Calculated properties

At the r²SCAN+rVV10 level, CaLaAgTe₃ (P2₁/m) shows a formation energy relative to the convex hull of 21 meV per atom, a cohesive energy per atom of 4.30 eV per atom, a D_calc of 5.95 g/cm^3 and an E_form (SOC) of -1.436 eV per atom.
At the r²SCAN+rVV10 level, SrSnSe2 (P21/c) shows a formation energy relative to the convex hull of 9 meV per atom, a cohesive energy per atom of 4.13 eV per atom, a D_calc of 5.16 g/cm^3 and an E_form (SOC) of -1.418 eV per atom.
According to r2SCAN, HfVPd₁₄ (P4/mmm) has an electric field gradient Vzz at Hf of -3.37 ×10²¹ V/m², a Hf quadrupolar asymmetry parameter ηQ of 0.00, a Hf quadrupolar coupling constant CQ (absolute value) of 275 MHz, a highest NQR transition frequency for Hf of 58.9 MHz, an electric field gradient Vzz at V of -0.94 ×10²¹ V/m² and a V quadrupolar asymmetry parameter ηQ of 0.00.
At the r2SCAN level, Ca₄InGe (C2/c) shows an E_form of -0.53 eV per atom.
At the r2SCAN level, LaScRuGe₂ (I4̄m2) shows a shear modulus of 48.1 GPa, an E-modulus of 125 GPa, a Poisson ratio (ν) of 0.30, a D_calc of 7.02 g/cm^3, a K of 106 GPa and a universal anisotropy index A^U of 0.86.
At the HSE06 level, Li₂VBr₄ (Cmmm) shows a computed direct gap Eg^dir of 4.23 eV.
At the r2SCAN level, Sr₂Au₄Ga₃Sb (P4̄m2) shows a real part of the relative permittivity at 633 nm of -8.7 and an absorptive part ε2 of the complex permittivity for 633 nm light of 18.
At the r2SCAN level, Li₂Mg₃Cl₈ (C2/m) shows an electron m* (∥ b) of 0.39 mₑ, an effective mass of electrons at an angle of 5° to the normal of the ab plane of 0.40 mₑ and an electron effective mass me* at 5° from a of 0.46 mₑ.